Computed values

[PBEsol] SrMg2P2 (P-3m1, No. 164): formation energy per atom = -1.0 eV/atom